Computed values

Formula & Space group & System & Theory & Volume [Å³ per atom] \\
\hline
Au3PSe4 & I-42m, no. 121 & - & r²SCAN & 24.5 \\
hafnium indium telluride (Hf2InTe4) & P2/m, no. 10 & - & HSE & 33.9 \\
Yb2O2S & P-3m1 & - & r²SCAN+rVV10 & 15.2 \\
B2 AlPd & - & +1.6% biaxial strain parallel to (001) & PET-OMAD-S (machine-learned potential) & 14.2 \\
ZnHg3STe3 & R3m & - & r²SCAN & 31.4 \\
HgCuAgGeS4 & I-4, no. 82 & - & HSE & 21.7 \\
calcium indium bromide (CaInBr3) & R3m, no. 160 & - & GGA-PBEsol & 36.2 \\
lead titanium oxide (PbTi3O7) & P21/m, no. 11 & ε_[010] = +1.5%, uniaxial & PET-OMat-S (machine-learned potential) & 12.6 \\
intermetallic Cu5Sn & Cmmm, no. 65 & P = 8 GPa & r²SCAN & 12.5 \\
ordered TaPtS3Te0.5Se0.5 & Cm, no. 8 & - & GGA-PBEsol & 19.7 \\
indium telluride (In7Te) & Fm-3m, no. 225 & - & r²SCAN & 27.8 \\
Al2AgCuS3Te & Cm, no. 8 & - & MACE-MPA-0+D3(BJ) (machine-learned potential) & 21.3 \\